DFT results

Calculations on amorphous Hf0.49Al0.44Si0.07O1.124N0.437 with r2SCAN+rVV10 (remark: a learned potential made the glass) yield a density of 6.855 g/cm³, a Young's modulus of 156 GPa, a mean coordination of the cations of 5.15, a mean bond length of 1.989 Å and a formation energy of -2.86 eV/atom.

Calculations on amorphous 34.2Al2O3·44.3HfO2·21.5TiO2 with r2SCAN with HSE06's shift (remark: a learned potential made the glass) yield a calculated Tauc gap of 4.36 eV and a refractive index at 633 nm of 1.970.

With a learned potential, we obtain for amorphous Ge8As27Te65 a density of 5.373 g/cm³, a number density of 29.69 atoms/nm³ and a mean coordination of 2.585.

Calculations on amorphous Ge15Se77Te8 with r2SCAN+rVV10 (remark: a learned potential made the glass) yield a density of 4.372 g/cm³, a Young's modulus of 14.4 GPa, a mean coordination of 2.33, a mean bond length of 2.407 Å and a formation energy of -0.0443 eV/atom.